Relaxed structures from a DFT study of the reaction MoOCl4* → MoOCl3* + Cl* on Mo(321) precovered with 7.2 CO per nm²

They can include metastable forms and reference structures, such as a clean host or a free molecule. Learned potentials proposed many of the starting structures, and made any amorphous part.

A slab (C8Mo66O8), relaxed in rev-vdW-DF2 with the first 30 atoms held:
82
Lattice="9.9571 0 0 -1.9914 11.1768 0 0 0 25" pbc="T T F"
Mo 0 0 6
Mo 7.966 1.863 6
Mo 5.974 3.726 6
Mo 3.983 5.588 6
Mo 1.991 7.451 6
Mo 0 9.314 6
Mo 2.987 0.532 6.841
Mo 0.996 2.395 6.841
Mo 8.961 4.258 6.841
Mo 6.97 6.121 6.841
Mo 4.978 7.983 6.841
Mo 2.987 9.846 6.841
Mo 5.974 1.065 7.683
Mo 3.983 2.927 7.683
Mo 1.991 4.79 7.683
Mo 0 6.653 7.683
Mo 7.966 8.516 7.683
Mo 5.974 10.379 7.683
Mo 8.961 1.597 8.525
Mo 6.97 3.46 8.525
Mo 4.978 5.322 8.525
Mo 2.987 7.185 8.525
Mo 0.996 9.048 8.525
Mo -0.996 10.911 8.525
Mo 3.983 0.266 9.366
Mo 1.991 2.129 9.366
Mo 0 3.992 9.366
Mo 7.966 5.854 9.366
Mo 5.974 7.717 9.366
Mo 3.983 9.58 9.366
Mo 6.963 0.806 10.184
Mo 4.989 2.647 10.207
Mo 3.011 4.509 10.196
Mo 1.015 6.367 10.19
Mo -0.979 8.242 10.197
Mo 6.985 10.103 10.222
Mo 0.052 1.282 11.043
Mo 2.023 8.777 11.048
Mo 8.006 3.188 11.051
Mo 6.024 5.035 11.065
Mo 4.02 6.923 11.073
Mo 0.021 10.639 11.091
Mo 1.036 3.663 11.916
Mo -0.971 5.593 11.912
Mo 6.99 7.416 11.883
Mo 4.992 9.319 11.883
Mo 3.013 11.149 11.936
Mo 3.022 1.832 11.961
Mo 7.944 0.551 12.64
Mo 5.995 2.399 12.749
Mo 4.056 4.259 12.727
Mo 2.069 6.033 12.679
Mo 0.078 7.919 12.696
Mo 7.972 9.732 12.78
Mo 8.926 3.028 13.459
Mo 7.018 4.752 13.506
Mo 5.028 6.613 13.508
Mo 0.716 1.01 13.735
Mo 3.016 8.486 13.677
Mo 0.939 10.374 13.691
Mo 5.905 9.17 14.218
Mo 4.022 1.67 14.273
Mo 2.025 3.503 14.258
Mo 0.128 5.44 14.339
Mo 4.004 11.149 14.403
C 7.04 11.088 14.405
Mo 7.832 7.223 14.48
C -0.446 8.931 14.546
C 1.77 7.097 14.605
C 0.583 2.204 15.31
O 6.146 10.916 15.407
C 3.375 9.274 15.466
C 0.736 11.153 15.543
C 6.18 7.086 15.607
O 1.224 6.72 15.667
O -0.923 8.657 15.666
C 8.287 5.65 15.764
O 0.737 2.939 16.266
O 5.31 6.859 16.386
O 3.565 9.886 16.482
O 2.653 0.231 16.684
O 8.215 4.996 16.744
